| Crystal | System | Method | Remark | Result |
|---|---|---|---|---|
| Si(111), with one H on each top Si atom, after adsorbing 3.5 H per nm² | removal of one surface atom as SiH2(g), 1.15 nm² cell | HSE06//r2SCAN+rVV10 | not checked against measurements; a rebuilt layer, which a real surface needn't reach; an upper bound | lowest removal energy found among the sites, with any ligands supplied by the surface 2.74 eV |
| reaction HCOOH* → CHOH* + O* on Ru(10-15) precovered with 2.2 TMM per nm² | 1.35 nm² cell, tmm: trimethylenemethane | harmonic transition-state theory on rev-vdW-DF2 | this method missed its lab check on clean surfaces' barriers; the layer rearranges into a lower form than its reference; an adsorbed state may be short-lived; the layer has a lower arrangement that the search missed; counts from the reactant's rearranged layer; the search may have missed a lower arrangement of the layer | log10(k1/s⁻¹), forward step, T = 200 °C 4.5; log10(k1/s⁻¹), forward step, T = 300 °C 5.9; log10(k1/s⁻¹), forward step, T = 400 °C 6.9 |